First-principles data

HSE06 on r2SCAN geometries run on a-In–Ga–Zn–O with cation ratio In:Ga:Zn = 1:2:1, In atom (bonded to 6 O at 2.16 to 2.50 Å), pristine structure from quench run 7 (remark: such values missed their lab check, which had only other elements; a learned potential made the glass) finished: quadrupole coupling C_Q of ¹¹⁵In = 130 MHz
LAK on r2SCAN geometries run on amorphous indium zinc oxide with an atomic In:Zn ratio of 2:1, In atom (bonded to 5 O; 3.51 Å from the defect) at an O vacancy (charge 0; the missing O was bonded to 3 In; nearest metals In at 1.6 Å, In at 2.0 Å, In at 2.4 Å, Zn at 3.1 Å and In at 3.5 Å) (remark: such values missed their lab check, which had only other elements; a learned potential made the glass) finished: quadrupole coupling C_Q of ¹¹⁵In = -200 MHz
HSE06 on r2SCAN geometries run on a-In–Ga–Zn–O with cation ratio In:Ga:Zn = 10:1:1, In atom (bonded to 5 O; 3.96 Å from the defect) at an O vacancy (charge 0; the missing O was bonded to 3 In and 1 Zn; nearest metals In at 2.1 Å, In at 2.1 Å, Zn at 2.6 Å, In at 2.9 Å and Zn at 3.7 Å) (remark: such values missed their lab check, which had only other elements; a learned potential made the glass) finished: quadrupole coupling C_Q of ¹¹⁵In = 208 MHz
r²SCAN run on amorphous In-Zn oxide (In:Zn = 5:1), In atom (bonded to 5 O; 3.55 Å from the defect) at an O vacancy (charge +2; the missing O was bonded to 1 In and 2 Zn; nearest metals Zn at 2.0 Å, Zn at 2.1 Å, In at 2.3 Å, Zn at 3.2 Å and In at 3.6 Å) (remark: such values missed their lab check, which had only other elements; a learned potential made the glass) finished: quadrupole coupling C_Q of ¹¹⁵In = -225 MHz, field-gradient asymmetry η = 0.82
r²SCAN run on a-In–Ga–Zn–O with cation ratio In:Ga:Zn = 3:2:1, In atom (bonded to 6 O; 3.73 Å from the defect) at interstitial H (charge -1; as H on metal; nearest metals Ga at 1.6 Å, Ga at 2.9 Å, In at 3.0 Å, Zn at 3.5 Å and Ga at 3.5 Å) (remark: such values missed their lab check, which had only other elements; a learned potential made the glass; usually not the lowest form at this charge; the sign means little, as η is near 1) finished: quadrupole coupling C_Q of ¹¹⁵In = 161 MHz, field-gradient asymmetry η = 0.94
HSE06 on r2SCAN geometries run on a-In–Ga–Zn–O with cation ratio In:Ga:Zn = 2:1:2, In atom (neighbours O at 2.08, 2.13, 2.20, 2.46 and 2.57 Å; H at 1.75 Å; nearest metal Ga at 3.02 Å; 1.75 Å from the defect) at an O vacancy holding two H (charge +2; as one H on metal and a hydroxyl; the missing O was bonded to 2 In and 1 Zn; nearest metals In at 1.8 Å, Zn at 2.5 Å, Zn at 2.7 Å, In at 2.8 Å and Zn at 3.2 Å) (remark: such values missed their lab check, which had only other elements; a learned potential made the glass; the structure isn't a minimum in HSE06; includes a lasting rearrangement of the glass) finished: quadrupole coupling C_Q of ¹¹⁵In = -408 MHz, field-gradient asymmetry η = 0.27
r²SCAN run on amorphous indium gallium oxide with an atomic In:Ga ratio of 2:1, In atom (bonded to 6 O; 3.32 Å from the defect) at interstitial H (charge -1; as H on metal; nearest metals Ga at 1.8 Å, In at 1.9 Å, Ga at 2.5 Å, Ga at 2.9 Å and Ga at 3.1 Å) (remark: such values missed their lab check, which had only other elements; a learned potential made the glass; usually not the lowest form at this charge) finished: quadrupole coupling C_Q of ¹¹⁵In = -274 MHz, field-gradient asymmetry η = 0.49
LAK on r2SCAN geometries run on a-In–Ga–Zn–O with cation ratio In:Ga:Zn = 3:1:1, In atom (bonded to 6 O; 3.51 Å from the defect) at an O vacancy holding one H (charge +1; as H on metal; the missing O was bonded to 3 In and 1 Zn; nearest metals In at 2.1 Å, In at 2.2 Å, Zn at 2.2 Å, In at 2.4 Å and Ga at 2.9 Å) (remark: such values missed their lab check, which had only other elements; a learned potential made the glass) finished: quadrupole coupling C_Q of ¹¹⁵In = -188 MHz
HSE06 on r2SCAN geometries run on amorphous indium gallium oxide with an atomic In:Ga ratio of 3:1, In atom (bonded to 6 O at 2.09 to 2.31 Å), pristine structure from quench run 6 (remark: such values missed their lab check, which had only other elements; a learned potential made the glass) finished: quadrupole coupling C_Q of ¹¹⁵In = 227 MHz
LAK on r2SCAN geometries run on amorphous indium gallium oxide with an atomic In:Ga ratio of 1:2, In atom (bonded to 5 O; 3.25 Å from the defect) at interstitial H (charge -1; as H on metal; nearest metals Ga at 1.7 Å, In at 1.9 Å, Ga at 3.1 Å, Ga at 3.2 Å and In at 3.2 Å) (remark: such values missed their lab check, which had only other elements; a learned potential made the glass; usually not the lowest form at this charge; includes a lasting rearrangement of the glass) finished: quadrupole coupling C_Q of ¹¹⁵In = -141 MHz
r²SCAN run on a-In2O3, In atom (bonded to 5 O and 1 H; to 6 O without the defect; 2.13 Å from the defect) at an O vacancy holding one H (charge +1; as H on metal; the missing O was bonded to 4 In; nearest metals In at 2.0 Å, In at 2.3 Å, In at 2.4 Å, In at 2.8 Å and In at 4.0 Å) (remark: such values missed their lab check, which had only other elements; a learned potential made the glass) finished: quadrupole coupling C_Q of ¹¹⁵In = -232 MHz, field-gradient asymmetry η = 0.75
HSE06 on r2SCAN geometries run on amorphous In-Ga-Zn oxide (In:Ga:Zn = 1:3:6), In atom (bonded to 5 O; 3.99 Å from the defect) at an O vacancy holding one H (charge +1; as H on metal; the missing O was bonded to 1 Ga and 3 Zn; nearest metals Zn at 1.6 Å, Ga at 2.3 Å, Zn at 2.5 Å, Ga at 3.0 Å and Zn at 3.2 Å) (remark: such values missed their lab check, which had only other elements; a learned potential made the glass) finished: quadrupole coupling C_Q of ¹¹⁵In = 312 MHz
r²SCAN run on a-In–Ga–Zn–O with cation ratio In:Ga:Zn = 4:1:1, In atom (bonded to 6 O; to 7 O without the defect; 2.55 Å from the defect) at an O vacancy (charge +2; the missing O was bonded to 4 In; nearest metals In at 2.0 Å, In at 2.6 Å, In at 2.6 Å, In at 2.7 Å and In at 3.6 Å) (remark: such values missed their lab check, which had only other elements; a learned potential made the glass; includes a lasting rearrangement of the glass; the sign means little, as η is near 1) finished: quadrupole coupling C_Q of ¹¹⁵In = 139 MHz, field-gradient asymmetry η = 0.94
r²SCAN run on amorphous indium gallium oxide with an atomic In:Ga ratio of 1:1, In atom (neighbours O at 2.07, 2.10, 2.12, 2.30 and 2.32 Å; nearest metal In at 3.18 Å; 1.93 Å from the defect) at an O vacancy (charge +2; the missing O was bonded to 2 In and 1 Ga; nearest metals In at 1.9 Å, In at 2.3 Å, Ga at 2.6 Å, Ga at 3.1 Å and In at 3.2 Å) (remark: such values missed their lab check, which had only other elements; a learned potential made the glass) finished: quadrupole coupling C_Q of ¹¹⁵In = -290 MHz, field-gradient asymmetry η = 0.74
LAK on r2SCAN geometries run on a-In–Ga–Zn–O with cation ratio In:Ga:Zn = 5:1:3, In atom (bonded to 6 O; 3.86 Å from the defect) at an O vacancy with one H 2.4 Å away (charge -1; as H on metal; the missing O was bonded to 2 In, 1 Ga and 1 Zn; the metals nearest to the vacant site are In at 1.5 Å, In at 1.8 Å, Zn at 2.6 Å, Ga at 2.9 Å and Zn at 3.7 Å) (remark: such values missed their lab check, which had only other elements; a learned potential made the glass; it may ionize in a larger cell; metals trap two of the electrons, and in HSE06 such forms are almost never as stable as charge +1) finished: quadrupole coupling C_Q of ¹¹⁵In = -320 MHz
HSE06 on r2SCAN geometries run on a-In–Ga–Zn–O with cation ratio In:Ga:Zn = 1:1:2, In atom (bonded to 6 O; 2.70 Å from the defect) at interstitial H (charge +1; as a hydroxyl; nearest metals Zn at 2.5 Å, Zn at 2.5 Å, In at 2.7 Å, In at 2.7 Å and In at 2.7 Å) (remark: such values missed their lab check, which had only other elements; a learned potential made the glass; includes a lasting rearrangement of the glass; the sign means little, as η is near 1) finished: quadrupole coupling C_Q of ¹¹⁵In = 151 MHz
LAK on r2SCAN geometries run on amorphous In-Ga-Zn oxide (In:Ga:Zn = 1:1:4), In atom (with a share of the trapped electrons; neighbours O at 2.15, 2.23, 2.29 and 2.31 Å; nearest metal Zn at 2.72 Å; 1.51 Å from the defect) at an O vacancy (charge 0; the missing O was bonded to 2 In and 2 Zn; nearest metals In at 1.5 Å, Zn at 1.8 Å, Zn at 2.2 Å, Ga at 3.0 Å and In at 3.1 Å) (remark: such values missed their lab check, which had only other elements; a learned potential made the glass) finished: quadrupole coupling C_Q of ¹¹⁵In = -253 MHz, field-gradient asymmetry η = 0.54
HSE06 on r2SCAN geometries run on low-density amorphous InGaZnO4 (5.53 g/cm³), In atom (bonded to 4 O; to 6 O without the defect; 2.31 Å from the defect) at an O vacancy with one H 3.2 Å away (charge -1; as H on metal; the missing O was bonded to 3 In and 1 Ga; the metals nearest to the vacant site are Zn at 1.4 Å, In at 1.8 Å, In at 2.3 Å, Ga at 3.0 Å and Ga at 3.5 Å) (remark: such values missed their lab check, which had only other elements; a learned potential made the glass; metals trap two of the electrons, and in HSE06 such forms are almost never as stable as charge +1; includes a lasting rearrangement of the glass) finished: quadrupole coupling C_Q of ¹¹⁵In = -187 MHz
HSE06 on r2SCAN geometries run on a-In–Ga–Zn–O with cation ratio In:Ga:Zn = 1:4:1, In atom (bonded to 5 O at 2.00 to 2.39 Å), pristine structure from quench run 3 (remark: such values missed their lab check, which had only other elements; a learned potential made the glass) finished: quadrupole coupling C_Q of ¹¹⁵In = -301 MHz
HSE06 on r2SCAN geometries run on a-In–Ga–Zn–O with cation ratio In:Ga:Zn = 1:3:2, In atom (bonded to 6 O at 2.05 to 2.45 Å), pristine structure from quench run 8 (remark: such values missed their lab check, which had only other elements; a learned potential made the glass) finished: quadrupole coupling C_Q of ¹¹⁵In = 269 MHz
HSE06 on r2SCAN geometries run on amorphous In-Zn oxide (In:Zn = 1:1), In atom (bonded to 5 O; 3.02 Å from the defect) at interstitial H (charge -1; as a hydroxyl; nearest metals Zn at 2.3 Å, In at 2.5 Å, Zn at 2.5 Å, Zn at 2.7 Å and In at 3.0 Å) (remark: such values missed their lab check, which had only other elements; a learned potential made the glass; it may ionize in a larger cell; metals trap two of the electrons, and in HSE06 such forms are almost never as stable as charge +1; includes a lasting rearrangement of the glass; the sign means little, as η is near 1) finished: quadrupole coupling C_Q of ¹¹⁵In = -270 MHz
HSE06 on r2SCAN geometries run on a-In–Ga–Zn–O with cation ratio In:Ga:Zn = 3:1:2, In atom (bonded to 5 O; to 6 O without the defect; 3.72 Å from the defect) at an O vacancy with one H 2.0 Å away (charge -1; as H on metal; the missing O was bonded to 3 In; the metals nearest to the vacant site are In at 1.7 Å, In at 1.7 Å, In at 2.2 Å, Ga at 3.6 Å and Ga at 3.6 Å) (remark: such values missed their lab check, which had only other elements; a learned potential made the glass; metals trap two of the electrons, and in HSE06 such forms are almost never as stable as charge +1) finished: quadrupole coupling C_Q of ¹¹⁵In = -351 MHz
HSE06 on r2SCAN geometries run on amorphous indium zinc oxide with an atomic In:Zn ratio of 1:2, In atom (bonded to 6 O at 2.00 to 2.48 Å), pristine structure from quench run 6 (remark: such values missed their lab check, which had only other elements; a learned potential made the glass) finished: quadrupole coupling C_Q of ¹¹⁵In = -359 MHz
r²SCAN run on amorphous indium zinc oxide with an atomic In:Zn ratio of 1:3, In atom (bonded to 5 O; 3.29 Å from the defect) at interstitial H (charge +1; as a hydroxyl; nearest metals Zn at 2.3 Å, Zn at 2.4 Å, In at 2.7 Å, Zn at 2.9 Å and Zn at 3.2 Å) (remark: such values missed their lab check, which had only other elements; a learned potential made the glass; includes a lasting rearrangement of the glass) finished: quadrupole coupling C_Q of ¹¹⁵In = -264 MHz, field-gradient asymmetry η = 0.78